pristine Si(100) in the p(2×2) buckled-dimer reconstruction after an uptake of 6.8 HF nm⁻², recoil ejection of SiF3 from the surface, whole SiF3 group kicked along the outward surface normal, 1 Si–Si bond to the surface, group's Si atom 1.17 Å below the topmost atom, 1.18 nm² cell, 0 K by RPBE on r2SCAN geometries (remark: the same calculation in r2SCAN missed its lab check on differences between elements' cohesive energies) → ΔE for removal of neutral SiF3 to infinity (all atoms frozen) 2.79 eV
amorphous gallium zinc oxide with an atomic Ga:Zn ratio of 5:1, Zn atom (neighbours O at 1.96, 1.96, 2.00 and 2.12 Å; H at 1.93 Å; nearest metal Ga at 2.83 Å; 1.93 Å from the defect) at interstitial H (charge 0; as H on metal; nearest metals Zn at 1.9 Å, Ga at 2.2 Å, Ga at 2.8 Å, Ga at 2.9 Å and Ga at 3.0 Å) by LAK on r2SCAN geometries (remark: a learned potential made the glass; the isotropic part lacks core polarization; this form is never the stable one in HSE06) → isotropic value of the ⁶⁷Zn hyperfine A tensor -36.7 MHz, smallest-magnitude principal value of the ⁶⁷Zn hyperfine tensor -28.2 MHz, intermediate-magnitude ⁶⁷Zn A-tensor principal component -36.9 MHz, ⁶⁷Zn hyperfine principal value (largest in magnitude) -45.1 MHz
alpha-Si3N4, phosphorus dopant on a nitrogen site, Wyckoff position 6c, coordinated by 3 Si at an average distance of 1.73 Å by DD-RSH-CAM → r_min(P–Si), charge state q = -4 2.25 Å, P dopant offset from the lattice site at q = -4 1.90 Å
Co (space group P6_3/mmc), (0001) cleavage with H occupying interstitial sites on the fracture plane, H coverage of the plane 19.12 atoms nm⁻² or 1 per primitive 1×1 cell, no net cell charge, cleavage through a 1.98 Å interlayer gap by PBEsol → rigid-body separation energy E_sep at a crack opening of 0.25 Å 0.384 J/m2, rigid-body separation energy E_sep at a crack opening of 0.45 Å 0.962 J/m2, rigid-body separation energy E_sep at a crack opening of 0.65 Å 1.563 J/m2, rigid-body separation energy E_sep at a crack opening of 0.9 Å 2.212 J/m2, rigid-body separation energy E_sep at a crack opening of 1.4 Å 3.037 J/m2, rigid-body separation energy E_sep at a crack opening of 2.2 Å 3.521 J/m2
Ti(OiPr)4 adsorbed on a free sheet of graphene, molecularly adsorbed at 0.68 per nm² by RPBE-D3//r2SCAN+rVV10 (remark: not checked against measurements) → adsorption energy E_ads (negative = exothermic) -0.89 eV
[Pd(H2O)4]2+ = [Pd(OH)(H2O)3]+ + H+ (aqueous) by ωB97M-V/SMD//B3LYP-D4 with no outer waters and a literature proton hydration energy (remark: this method missed its lab check; the method's mean absolute error on like measurements is 4.1 log units) → −log K_a at 25 °C -2.4, Δ_rG° at 25 °C -13.9 kJ mol⁻¹
gas-phase dissociative ionization e⁻ + SiH(OMe)3 → SiH(OMe)2 + OCH3⁺ (rearranged) + 2 e⁻ by PBE0-D3(BJ)//ωB97X-D3(BJ) (remark: not checked against measurements) → reaction threshold energy from thermochemistry at 0 K 12.26 eV
elementary step *Si2H6 → 2 *SiH3 on Mo(110) in the presence of 2.9 preadsorbed (CH3)3CN species per nm², lateral cell area: 1.75 nm² by RPBE//rev-vdW-DF2 (remark: it may split as it lands; the path may rise further; only an estimate, as no saddle converged; the reactant is unbound in this method, so this means little) → reaction barrier measured from the adsorbed reactant 0.82 eV
D022 Al3Hf (space group I4/mmm), D0_22 structure by HSE06 (remark: not checked against measurements) → spin-summed Fermi surface area 19.9 Å⁻², average carrier speed at the Fermi level 8.86 ×10⁵ m/s, density of states at the Fermi level 0.252 states/(eV atom)
amorphous InGaZnO_x (In/Ga/Zn molar ratio 2/1/1), In atom (bonded to 6 O at 2.09 to 2.32 Å), defect-free, melt-quenched sample 6 by r2SCAN (remark: such values missed their lab check, which had only other elements; a learned potential made the glass) → ¹¹⁵In quadrupolar coupling constant C_Q 239 MHz, η_Q 0.12
gas-phase dissociation PhCN⁺ → Ph + CN⁺, parent molecule: benzonitrile by ωB97M-V//ωB97X-D3(BJ) (remark: not checked against measurements) → dissociation energy at 0 K 10.31 eV
product complex of the gas-phase protolysis WH2Cp2 + HI → WH2CpI + CpH, singlet state by PBE0-D3(BJ)//ωB97X-D3(BJ) (remark: not checked against measurements) → enthalpy minus the summed enthalpies of the isolated reactants, all at 298 K -38.2 kJ mol⁻¹
isolated slab with 6 metal-atom layers built from bulk ferroelectric Pca21 Hf0.5Zr0.5O2 in the (001) orientation, polar axis c, Hf and Zr in alternate planes, with 2 × (O added as a peroxide) on each face per 26 Å² cell, faces named by its polarization as cut by PBEsol on r2SCAN+rVV10 geometries (remark: not checked against measurements) → energy of the parent bulk crystal relative to the bulk monoclinic (P21/c) phase 55.8 meV per cation
O-vacancy center near the interface of a nitrided SiO2 gate dielectric on polar-oriented 4H-SiC, 3.4 Å into the amorphous SiO2 from interface 2, the C face, (000-1), of 4H-SiC against nitrided SiO2, at a site bonded to 2 Si, Fermi level at the VBM of 4H-SiC, against O2 molecules by HSE06 (remark: one site in one model; not checked against measurements) → ΔE_f, charge state 0 4.81 eV
Si(NH2)F2-NHSiH3 + HF reaction in water (Si–N bond breaking, silicon nitride cluster model), 3 extra explicit H2O, [etchant] = 1 M, associative alternative to the lowest pathway found by DLPNO-CCSD(T)/CBS//B3LYP-D4 plus ωB97M-V/SMD solvation (remark: this method missed its lab check; ωB97M-V's Si-N barriers are far below those from measured etch rates) → Gibbs free energy of activation ΔG‡ at 25 °C for the greatest climb from the reactants or any previously reached minimum 44.8 kJ mol⁻¹
5-layer stack of MoS2 in AbA BcB CaC AcA CaC stacking, site order: bottom to top, uppercase = anion by rev-vdW-DF2 (remark: not checked against measurements) → lattice constant a (taken from the isolated layer and kept fixed) 3.163 Å, interlayer binding energy E_b per interface 22.72 meV/Å^2, out-of-plane potential difference (top minus bottom, in vacuum) -126.3 mV, out-of-plane 2D polarization (positive upward) -1.118 pC/m
amorphous InGaZnO4 of low density (5.53 g/cm³), Zn atom (bonded to 4 O; 3.23 Å from the defect) at an O vacancy holding one H (charge -1; as H on metal; the missing O was bonded to 2 In and 1 Zn; nearest metals Zn at 1.7 Å, In at 1.7 Å, In at 2.3 Å, Zn at 3.2 Å and In at 3.3 Å) by r2SCAN (remark: not checked against measurements; a learned potential made the glass; metals trap two of the electrons, and in HSE06 such forms are almost never as stable as charge +1; without the cell's charged background, about 0.2 eV higher per unit of positive charge; with the core hole its sign may differ) → Zn 1s binding energy shift in the initial-state approximation, relative to the Zn mean in the pristine film 0.01 eV, ΔE_B(Zn 1s, initial state) with respect to the same site in the defect-free cell -0.12 eV
F-doped SnO2 (P42/mnm, 2.08% of O sites substituted, 1.1×10²¹ cm⁻³), neutral dopants in a periodic supercell, undoped r2SCAN lattice parameters, without SOC by HSE06 on r2SCAN geometries (remark: not checked against measurements) → Fermi level position above the CBM (pristine host, same electron density, compensating jellium) 1.356 eV
CH2NH2 adsorbed on Ni-terminated δ-Ni2Si(100) (axes b < a < c) by rev-vdW-DF2 → nearest surface Ni distance from adsorbate C 1.98 Å, nearest surface Ni distance from adsorbate N 2.01 Å, adsorbate C–H bond length 1.10 Å, adsorbate C–N bond length 1.50 Å, max. N-H bond length (adsorbate) 1.03 Å
gas-phase reaction e + CrOCl → CrCl + O⁺ + 2e by B2GP-PLYP-D3(BJ)//ωB97X-D3(BJ) (remark: not checked against measurements; spin-contaminated) → reaction threshold energy from thermochemistry at 0 K 18.20 eV
α-Al2O3, carbon dopant on an aluminum site, charge-state-specific ground-state geometry by DD-r2SCAN (remark: not checked against measurements) → lowest eigenvalue of the elastic dipole tensor in charge state -1, with the Fermi level at the VBM (positive for lattice expansion) 1.1 eV, median eigenvalue of P_ij for q = -1 and E_F = E_v (positive = lattice expansion) 3.4 eV, maximum eigenvalue of the elastic dipole tensor P_ij for q = -1 and E_F = E_VBM (positive = expansive) 3.4 eV
Al3Li (space group Pm-3m), anti-site disordering, LRO parameter 0.74, ordered = 1, random = 0 by PBEsol → density of states at the Fermi level 0.35 states/(eV atom), energy per atom relative to the perfect crystal 0.019 eV/atom
4H-SiC(0001) slab with one H atom bonded to each top-layer Si atom, Cl atom (in Cl3Hf; bonded to Hf; Cl-Hf 2.29 Å; one of 2 alike) of the adsorbed product of the step Si-H* + HfCl4 → Si-HfCl3* + HCl, coverage = 1.02/nm2 by PBEsol ΔSCF on r2SCAN+rVV10 geometries (remark: its lab check passed, but had no case like this; the product may have lower forms) → Cl 2p3/2 XPS binding energy referred to the vacuum level of the surface before adsorption and calibrated to a single measured peak 204.58 eV
the reaction SiCl2I* → SiCl2* + I* on Si/Ti-terminated C54-TiSi2(131) (axes a < b < c) by rev-vdW-DF2 (remark: this method missed its lab check) → reaction barrier measured from the adsorbed reactant 0.54 eV
amorphous In-Ga-Zn oxide (In:Ga:Zn = 3:1:2), O atom (bonded to 3 In and 1 Zn; 2.92 Å from the defect) at an O vacancy holding two H (charge 0; as two H on metals; the missing O was bonded to 2 In and 1 Ga; nearest metals In at 1.8 Å, Ga at 2.1 Å, In at 2.4 Å, Ga at 3.1 Å and Zn at 3.4 Å) by LAK on r2SCAN geometries (remark: such values missed their lab check; a learned potential made the glass; includes a lasting rearrangement of the glass) → ¹⁷O quadrupole coupling C_Q (eQV_zz/h) 2.90 MHz
a-SiO2 with a surface OH coverage of 4.1 per nm², reaction O-H* + SiH(NMe2)3 → O-SiH(NMe2)2* + HNMe2 (SiH(NMe2)3 = tris(dimethylamino)silane) at a full inhibitor layer of (dimethylamino)trimethylsilane (bound by SiMe3(NMe2) + H* → SiC3H9* + C2H7N; 2.8 per nm²), less one molecule per cell,, slab cell with a surface area of 1.45 nm² by optB88-vdW//r2SCAN+rVV10 (remark: not checked against measurements; a higher saddle may lie on the way; an unconfirmed saddle; one patch of a glass that a learned potential made; the slab has a lower form) → ΔE_TS (vs. separated reactants) -0.08 eV, energy barrier with respect to the adsorbed state 0.90 eV, change in transition-state energy on inhibition, inhibited minus uninhibited, most favourable site on each surface 0.75 eV
wurtzite GaN with Be on 16.7% of the cation sites and Zr on 16.7% of the cation sites, stress-free, one quasi-random Ga32Be8Zr8N48 cell by r2SCAN (remark: not checked against measurements) → static dielectric constant perpendicular to c at fixed strain 11.75, clamped static relative permittivity along the c axis 16.15
ferroelectric Pca21-phase Hf0.25Zr0.75O2 with uncompensated V_O (1.56% of O sites), mechanically free, single Zr24Hf8O63 SQS, monodomain, long axis as 1, polarization as 3, sign of P taken from the fluorite reference by PBEsol (remark: not checked against measurements) → elastic stiffness C11 371 GPa, elastic stiffness C22 373 GPa, elastic stiffness C33 351 GPa, elastic stiffness C23 123 GPa, elastic stiffness C13 113 GPa, elastic stiffness C12 149 GPa
an O vacancy in a stack of amorphous Al2O3 between Mo(110) electrodes with 6.2 more O per nm², 1.2 Å from the electrode's outer plane at interface 2, at a site bonded to 1 Al + 3 Mo, 8.9×10¹³ per cm² by HSE06 (remark: one site in one model; not checked against measurements) → E^f at E_F of the metal electrode, vs. O2 molecules 3.93 eV, ΔE(O at this site → O interstitial inside the metal electrode), negative if downhill 3.24 eV, reaction energy for moving this site's oxygen atom to the nearer interface (negative = exothermic) 0.03 eV
chlorinated monoclinic HfO2(-111), with 9.2 Cl per nm², ligand transfer Cl* + CH3COOH → CH3COO* + HCl, which hands CH3COO to a top Hf atom (originally bonded to 4 O and 3 Cl), 1.31 nm² cell by RPBE//r2SCAN+rVV10 (remark: r2SCAN+rVV10 missed its lab check on barriers; a far lower form of the product probably exists; includes the strain of a crowded layer) → energy barrier of the back reaction from the adsorbed products 0.62 eV
hydroxylated monoclinic ZrO2(-111), with 4.5 bridging OH per nm², C atom (bonded to 3 H and C) of intact adsorbed acetic acid, coverage 0.75 per nm² by HSE06 ΔSCF on r2SCAN+rVV10 geometries (remark: not checked against measurements; at best metastable, as a reacted form is lower; a bond of the surface opens) → C 1s core-level shift with respect to C bound to 3 H and another C in gaseous AcOH -1.28 eV
second intermediate in the aqueous oxidation of the Ge-Si bond of Ge(SiH3)2(OH)-SiH3 (a cluster model of SiGe) by H2O2, 3 further explicit waters, etchant at 1 mol/L, multistep oxidation; at this point: with the bond broken and nothing in its place by B3LYP-D4/C-PCM → internuclear distance of the scissile Ge–Si bond to the leaving group 4.181 Å